Calculated properties

Within ωB97M-V//ωB97X-D3(BJ), the vapor-phase conversion of Fe(CO)4 into FeH2(CO)4 via H2 oxidative addition (remark: this method missed its lab check on transition metals' reaction enthalpies) is found to have a reaction enthalpy at 298 K of -89.1 kJ/mol, a Gibbs energy of reaction at 100 °C and 1 bar of -34.3 kJ/mol, a Gibbs energy of reaction at 200 °C and 1 bar of -19.5 kJ/mol, a Gibbs energy of reaction at 300 °C and 1 bar of -4.5 kJ/mol and a Gibbs energy of reaction at 400 °C and 1 bar of 10.6 kJ/mol.
Within PBE0-D3(BJ), the gas-phase reaction CH3Br → CH3 + Br is found to have a reaction enthalpy at 298 K of 289.2 kJ/mol and a reaction entropy at 298 K and 1 bar of 124 J/(mol K).
Within ωB97M-V//PBE0-D3(BJ), the gas-phase reaction CH2CHOH → C2H2 + H2O (remark: not checked against measurements) is found to have a reaction enthalpy at 298 K of 124.0 kJ/mol.
the gas-phase reaction NbEt5 + NH3 → NbEt4(NH2) + C2H6 was studied in CCSD(T)//PBE0-D3(BJ) (remark: not checked against measurements), where its reaction enthalpy at 298 K equals -101.2 kJ/mol.